DFT results

bare monoclinic HfO2(001), O atom (bonded to C, and to 2 Hf of the surface) of intact adsorbed CO2, coverage 0.95 per nm² | HSE06 ΔSCF on r²SCAN+rVV10 geometries (remark: not checked against measurements; the surface is metastable, as it has a lower form) | chemical shift ΔE_b of the oxygen 1s binding energy relative to oxygen bonded to carbon in CO₂ vapour -2.93 eV
beta-Ga2O3 (C2/m), Be on Ga's site next to a vacancy of O, charge -1, on the O site with 3 Ga at 1.84 to 1.94 Å and the Ga site with 6 O at 1.94 to 2.07 Å, atom: O with 1 Be at 1.61 Å and 3 Ga at 1.88 to 2.14 Å, 1.6 Å from the defect | r²SCAN ΔSCF (remark: such values missed their lab check) | ΔE_B(O 1s) relative to the same site in the perfect lattice -0.18 eV | O 1s core-level shift with respect to the site-averaged pristine bulk value -0.08 eV | initial-state term of ΔE_B(O 1s) (defective minus perfect crystal, same site) -0.40 eV | final-state relaxation contribution to the O 1s BE shift from the perfect-lattice value at the same site 0.22 eV